gas-phase ligand exchange Ta((CH3)3CN)(N(CH3)2)3 + SiH2I2 → Ta((CH3)3CN)(N(CH3)2)2I + SiH2IN(CH3)2 by ωB97X-D3(BJ) → bond length r(Ta–N) (reactant 1, reacting bond) 2.00 Å, Mayer bond order of the reacting Ta-N bond in the first reactant 1.06, q$_{Hirshfeld}$(Ta) in the first reactant 0.67 e, length of the reacting Si–I bond in the second reactant 2.41 Å, Si-I Mayer BO (reacting bond, reactant 2) 1.18, Hirshfeld (stockholder) charge of silicon in the second reactant 0.24 e
gas-phase ligand exchange Ta((CH3)3CN)(N(CH3)2)3 + AlH(CH3)2 → TaH((CH3)3CN)(N(CH3)2)2 + Al(N(CH3)2)(CH3)2 by ωB97X-D3(BJ) → bond length r(Ta–N) (reactant 1, reacting bond) 2.00 Å, Mayer bond order of the reacting Ta-N bond in the first reactant 1.06, q$_{Hirshfeld}$(Ta) in the first reactant 0.67 e, length of the reacting Al–H bond in the second reactant 1.59 Å, Al-H Mayer BO (reacting bond, reactant 2) 0.94, Hirshfeld (stockholder) charge of aluminum in the second reactant 0.55 e